DFT results

ordered Sn₀.₅Si₀.₁₂₅Ge₀.₃₇₅ [#8], +1% uniaxial strain along [001], other dimensions held by DFT-r2SCAN (remark: without LO-TO splitting) → highest phonon wavenumber at q = 0 (without LO–TO splitting) 354 cm^-1
ordered Ge₀.₅Si₀.₅C [#160], at 20 GPa by r²SCAN+rVV10 → cell volume per atom 11 Å³ per atom
SnPb₇S₈ [#123] by PET-OMat-S (machine-learned potential) → incompressibility 51 GPa
monteponite (cadmium oxide), -1.6% biaxial strain in the (001) plane by DFT-r2SCAN → volumetric mass density 8.310 g/cm3, ⟨dNN⟩ 2.315 Å, distance from oxygen to the closest atom in its first coordination shell 2.315 Å, first-shell O bond distance (max.) 2.393 Å, strain perpendicular to the (001) plane 1.712 %; vs experimental value: unstrained CdO (rock-salt, Fm-3m): density = 8.2 g/cm³
Zn₃Ag₂CuPd₆ [#2] by DFT-r2SCAN → formation energy from the elements -0.3 eV atom⁻¹
PtTeSe [P3m1] by r²SCAN+SOC → cell volume per atom 24 Å³ per atom
ordered Cd₀.₈Mg₀.₂Te [#119] by DFT-r2SCAN → formation energy from the elements -0.7 eV atom⁻¹
zinc germanium nitride (ZnGeN₂) [#166] by MGGAC → theoretical band-gap energy 1.8 eV; vs experimental value: ZnGeN2 (Pna21): band gap = 3.3 eV (approximate value)